Calculated properties

- K2NaV6O13 in C2/m: PBE+U magnetic moment per atom 0.00 μB per atom
- Nb5P6 in P63/mcm: rSCAN electronic DOS in a window of about ±0.4 eV centered on the Fermi energy 0.452 states/eV per atom
- WSeTe in P-3m1, biaxial ε_∥ = +2%, (0001) plane: DFT (LDA) (remark: without LO-TO splitting) highest Γ-point phonon frequency 279 cm⁻¹
- TaMoS4, sheet: r²SCAN+rVV10 WF 6.11 eV
- GeS2, freestanding sheet, isotropic in-plane strain of +1.6%: SCAN E_vac − E_VBM 6.08 eV
- AlB2-type ScB2 in P6/mmm: DFT-PBEsol electronic DOS in a window of about ±0.2 eV centered on the Fermi energy 0.307 states/eV per atom, mean magnitude of the group velocity on the Fermi surface 6.061 10⁵ m/s
- Hf2WMo3N6 in P3m1: rev-vdW-DF2 electronic DOS in a window of about ±0.4 eV centered on the Fermi energy 0.362 states/eV per atom
- Ni4GeSi3 in Pm: DFT-r2SCAN (remark: doubtful) D(E_F) 0.241 states/eV per atom
- Zr2Nb3C2N3 in I4mm, biaxial ε_∥ = -1.5%, (100) plane: PET-MAD-S 1.6 (machine-learned potential) mean atomic volume 11.4 A^3/atom
- NiFe in R-3m: DFT-r2SCAN (remark: doubtful: it includes the strain energy of another functional's geometry) ΔE relative to C2/m 22.14 meV per atom
- PdNi3Ge4 in Pm, -2.25% uniaxial strain along [001]: DFT-PBEsol electronic DOS in a window of about ±0.2 eV centered on the Fermi energy 0.279 states/eV per atom, energy relative to the unstrained structure 2.911 meV per atom, uniaxial tensile stress (negative in compression) -2.808 GPa
- ScAlN2 in C2/m, biaxial ε_∥ = +1%, (001) plane: DFT-PBEsol static relative permittivity 44.3